We ran SevenNet-l3i5 (machine-learned potential) on rhombohedral HfSe₂ (space group R3̄m) (remark: doubtful: it includes the strain energy of another functional's geometry) and found that its energy of formation is -1.34 eV per atom.

When cubic TiTaMoCo (space group F4̄3m) is calculated with DFT (LDA), the energy of formation is -0.27 eV per atom.

We ran revTPSS on tetragonal Sc₂MnNi (space group P4/mmm) (remark: doubtful: it includes the strain energy of another functional's geometry) and found that its energy of formation is -0.14 eV per atom.

We ran DFT (PBEsol) on orthorhombic Cu₄InGaAl₂S₈ (space group Amm2) and found that its energy of formation is -0.69 eV per atom.

When trigonal TiSn₃S₂Se₄Te₂ (space group P3m1) is calculated with rev-vdW-DF2, the energy of formation is -0.28 eV per atom.

We ran DFT (LDA) on HfZrNi2Au2Al2 (space group P3m1) and found that its energy of formation is -0.65 eV per atom.

We ran PET-OMAD-S (machine-learned potential) on rhombohedral Pb₃ZnSe₄ (space group R3̄m) and found that its energy of formation is -0.48 eV per atom.

We ran WC on tetragonal Ti₅In₄Ge (space group P4/mmm) (remark: doubtful: it includes the strain energy of another functional's geometry) and found that its energy of formation is -0.28 eV per atom.